Calculated properties

Task: estimate the DFT-LDA result for TiNi3 [Fm-3m].
Answer: ΔHf -0.3 eV atom⁻¹
In the lab, TiNi3 (P63/mmc) shows a formation enthalpy of -140.16 kJ/mol (298 K).

Q: What does RPA@r2SCAN give for MgNiO2 [P4/mmm]?
A: The ΔHf is -2.1 eV atom⁻¹.

Task: estimate the rev-vdW-DF2 result for WSnS4 [Cm].
Answer: ΔHf -0.4 eV atom⁻¹

Q: What does optB86b-vdW give for HfZrCN [P4mm]?
A: The ΔHf is -1.6 eV atom⁻¹.

Task: estimate the GGA-PBEsol result for SrRhCuGe2 [I-4m2].
Answer: ΔHf -0.5 eV atom⁻¹

Task: estimate the MACE-MPA-0 (machine-learned potential) result for LaPtGaSi [Cmcm].
Answer: ΔHf -1.0 eV atom⁻¹

Q: What does DFT-LDA give for TaHf2C2 [R-3m] (remark: doubtful: it includes the strain energy of another functional's geometry)?
A: The ΔHf is -0.8 eV atom⁻¹.

Task: estimate the PET-OMAD-S (machine-learned potential) result for NaIn2LaP2 [P-3m1].
Answer: ΔHf -0.4 eV atom⁻¹

Q: What does GGA-PBEsol give for Ga2AlNAs2 [P3m1]?
A: The ΔHf is -0.2 eV atom⁻¹.

Task: estimate the GGA-PBEsol result for CaMn2Sn2 [I4/mmm] (remark: not the ground state).
Answer: ΔHf -0.1 eV atom⁻¹

Q: What does SevenNet-l3i5 (machine-learned potential) give for Mn2CoIn [F-43m]?
A: The ΔHf is 0.2 eV atom⁻¹.

Task: estimate the DFT-LDA result for W2Mo2S5Te3 [P3m1] (remark: doubtful: it includes the strain energy of another functional's geometry).
Answer: ΔHf -0.7 eV atom⁻¹

Q: What does r²SCAN give for RePdO4 [P21/c] (remark: doubtful)?
A: The ΔHf is -1.2 eV atom⁻¹.

Q: What does HSE give for Hg5S2Se2Te [C2/m] (remark: doubtful: it includes the strain energy of another functional's geometry)?
A: The ΔHf is -0.1 eV atom⁻¹.

Task: estimate the DFT-LDA result for Os2CoGe [F-43m].
Answer: ΔHf 0.5 eV atom⁻¹

Q: What does SCAN give for AgSn [Cmmm]?
A: The ΔHf is 0.1 eV atom⁻¹.